Calculated properties

SiHCl3 on Si-terminated CoSi2(111) with 0.7 iPr-DAD nm⁻² preadsorbed, 1.49 nm² cell, iPr-dad: 1,4-diisopropyl-1,4-diazabutadiene by rev-vdW-DF2 (remark: this method missed its lab check on clean surfaces; the clean surface's cell may differ in width) → weakening of adsorption relative to the clean surface (positive if weaker) -0.12 eV
bare Rh(111), ordered monolayer of the phosphonic acid C4H11O3P (R-PO(OH)2 → RPO3H* + ½ H2, R = butyl), 4.6 molecules per nm², 2 per cell by BEEF-vdW on rev-vdW-DF2 geometries (remark: this kind of calculation missed its lab check; such changes were mostly too negative) → ΔΦ -1.34 eV
a 2-atom Cu cluster on Si(100)-(2×1), with one Cl on each dimer atom, lowest form found, unreacted with the surface by HSE06+D3(BJ)//r2SCAN+rVV10 (remark: the same calculation in r2SCAN+rVV10 missed its lab check; an atom lies within the surface; includes the cost of raising sunken adatoms to the surface; rests on an intact structure that is metastable against reacting with the surface) → energy gain per atom on clustering of isolated adatoms (positive if clustering is favourable) 0.31 eV, binding energy of one atom to the rest of the adsorbed cluster, relative to an isolated adatom (positive if bound) 0.61 eV
Cu(P(CH3)3)(acac) adsorbed on Al-terminated θ-CuAl2(001) precovered with 8.2 O per nm², 1.83 nm² cell, acac: acetylacetonate by rev-vdW-DF2 (remark: this method missed its lab check on clean surfaces; the surface itself rearranges; the layer rearranges into a lower form than its reference; it may split as it lands; the search may have missed a lower arrangement of the layer) → chemisorption or physisorption energy (negative if bound) -3.62 eV
wurtzite aluminum nitride in P63mc, no. 186, Ge dopant on an Al site complexed with a Mg dopant on an Al site (Ge_Al–Mg_Al), charge -1, spin 1/2, about C1 symmetry, nucleus: N with 3 Al at 1.86 to 1.88 Å and 1 Ge at 1.99 Å, 1.99 Å from the atom with the most spin by DFT-HSE06 (remark: this charge is never the stable one) → PAW-sphere p spin population of the atom 0.086 electrons
N2H4* dissociation to NH2NH* and H* on the Ru(10-15) surface at a Cp precoverage of 1.8 nm⁻², lateral cell area: 1.69 nm² by harmonic transition-state theory on optB88-vdW//rev-vdW-DF2 (remark: the same calculation in rev-vdW-DF2 missed its lab check on clean surfaces' barriers) → base-10 logarithm of the forward reaction rate constant in s⁻¹ at 200 °C 8.6, base-10 logarithm of the forward reaction rate constant in s⁻¹ at 300 °C 9.4, base-10 logarithm of the forward reaction rate constant in s⁻¹ at 400 °C 10.0, log10 of the site-normalized backward rate constant in s⁻¹ at unit coverages, 300 °C 3.8
the reaction Mo((CH3)3CN)2(N(CH3)2)2* → Mo((CH3)3CN)(N(CH3)2)2* + (CH3)3CN* on Si-terminated tetragonal MoSi2(112) precovered with 4.8 H per nm², 1.65 nm² cell by rev-vdW-DF2 (remark: this method missed its lab check on clean surfaces' barriers; the clean surface was searched harder than the layer; the clean surface's value is doubtful) → TS energy shift, covered minus clean surface, gas-referenced 0.13 eV
gas-phase ligand exchange Ni(acac)2 + Si2H6 → NiH(acac) + CH3C(O)CHC(CH3)OSiH2SiH3, acac: acetylacetonate by ωB97X-D3(BJ) (remark: a ground state's spin is unsure) → entropy change of the reaction at 298 K and 1 bar 26.9 J/(mol K), zero-point vibrational energy contribution to the heat of reaction -0.6 kJ mol⁻¹
gaseous NiCl2(NMe3), name: dichloro(trimethylamine)nickel by G0W0@ωB97X-D3(BJ)//ωB97X-D3(BJ) (remark: not checked against measurements) → negative of the energy of occupied level 25 relative to vacuum, counted from the highest, degenerate levels grouped 15.2 eV, negative of the energy of occupied level 26 relative to vacuum, counted from the highest, degenerate levels grouped 17.2 eV, negative of the energy of occupied level 27 relative to vacuum, counted from the highest, degenerate levels grouped 17.7 eV, negative of the energy of occupied level 28 relative to vacuum, counted from the highest, degenerate levels grouped 17.8 eV, negative of the energy of occupied level 29 relative to vacuum, counted from the highest, degenerate levels grouped 21.1 eV, negative of the energy of occupied level 30 relative to vacuum, counted from the highest, degenerate levels grouped 23.7 eV
H_i defect in amorphous In-Ge oxide, cation ratio In:Ge = 5:1 by HISS (remark: a learned potential made the glass; not checked against measurements; some of its traps are shallow in r2SCAN, and may ionise in a larger cell) → inter-site SD of the energy change on going from the hydride to a hydroxyl beside two trapped electrons at net charge -1 0.48 eV
Ga-Zn-O in the amorphous phase (Ga:Zn at. ratio 2:1), O atom (bonded to 3 Ga at 1.83 to 2.03 Å), no defects, quench #4 by HSE06 on r2SCAN geometries (remark: such values missed their lab check; a learned potential made the glass; the sign means little, as η is near 1) → ¹⁷O QCC (C_Q) 5.22 MHz
H_O point defect in a-Al2O3 sandwiched by Ru(0001) contacts, in the a-Al2O3 dielectric, 8.1 Å from the terminating plane of the electrode at interface 1, first shell of 3 Al, density per area 10.5×10¹³ cm⁻² by LAK (remark: one site in one model; includes another atom's leaving its site) → number of electrons the electrode gains from the defect, from Bader analysis 0.70, atoms-in-molecules (AIM) net charge on the hydrogen atom -0.81 e
HfO2 in Pca21, F on O's site next to Zr on Hf's site, charge 0, spin 1/2, on the O site with 3 Hf at a mean 2.10 Å, about C1 symmetry, nucleus: Zr with 6 O at 2.10 to 2.38 Å and 1 F at 2.21 Å, part of the defect and with the most spin by DFT-HSE06 (remark: hardly checked against measurements for such a metal; the electron may be partly the host's own; the orbital term is left out, and may be large; the isotropic part lacks core polarization) → anisotropic component (A∥ − A_iso)/2 of the ⁹¹Zr hyperfine tensor -14.7 MHz
InGaZnO4, recoiling O atom, layered, Ga/Zn-ordered structure, axes b < a < c, bonded to 2 Ga and 2 Zn, 182-atom cell at 0 K, kicked about 3° off [010], 33° from pointing at a bonded neighbour, on a line that passes 0.2 Å from the O atom 3.3 Å ahead, one trajectory after a recoil of 17.2 eV by r2SCAN molecular dynamics → final PKA displacement 3.7 Å
a-In–Ga–Zn–O with cation ratio In:Ga:Zn = 2:1:1, Zn atom (bonded to 4 O; 2.15 Å from the defect) at an O vacancy with one H 3.1 Å away (charge -1; as H on metal; the missing O was bonded to 1 Ga and 2 Zn; the metals nearest to the vacant site are Zn at 1.6 Å, Ga at 1.6 Å, Zn at 2.2 Å, Zn at 2.6 Å and In at 3.3 Å) by HSE06 on r2SCAN geometries (remark: such values missed their lab check; a learned potential made the glass; the structure isn't a minimum in HSE06; it may ionize in a larger cell; metals trap two of the electrons, and in HSE06 such forms are almost never as stable as charge +1) → ⁶⁷Zn quadrupolar coupling constant C_Q -29.0 MHz
clean cubic TaN(100) in a distorted geometry, C atom (bonded to 2 H and 2 C; 2.9 Å above the adsorbate-free surface's top heavy atom) of intact adsorbed Ru(EtCp)2, 0.65 nm⁻² coverage by RPBE ΔSCF on r2SCAN+rVV10 geometries (remark: not checked against measurements; the thin slab distorts; the surface is metastable, as it has a lower form; a lower magnetic state wasn't used; partly dissociated, with a bond stretched by over 18%; the slab is probably too thin, so it may be 0.4 eV off; a bond of the surface opens) → core-level C 1s binding-energy shift (relative to C bonded to 2 H and 2 C in gaseous Ru(EtCp)2, after adding the adsorbate-free surface's work function) -1.71 eV